1. H₂O/Si(100)-(2×1)-H (one H bonded to each dimer atom), coverage 0.85 per nm², intact: r²SCAN+rVV10 minimum nonbonded H(ads)···H(surf) distance 2.06 Å, maximum change in O–H bond length upon adsorption 0.003 Å
2. HF adsorbed on diamond(111), with one H on each top C atom, coverage 1.14 per nm², intact: r²SCAN+rVV10 minimum nonbonded H(ads)···H(surf) distance 2.01 Å, maximum change in F–H bond length upon adsorption 0.005 Å
3. HCl adsorbed on Ge(111), with one H on each top Ge atom, coverage 0.80 per nm², intact: r²SCAN+rVV10 minimum nonbonded H(ads)···H(surf) distance 1.80 Å, maximum change in Cl–H bond length upon adsorption 0.012 Å
4. Ta(NtBu)(NEt2)3 adsorbed on β-Si3N4(0001) with 6.0 NH2 and 6.0 NH per nm², coverage 0.67 per nm², intact: r²SCAN+rVV10 minimum nonbonded H(ads)···H(surf) distance 2.09 Å, maximum change in Ta–N bond length upon adsorption 0.012 Å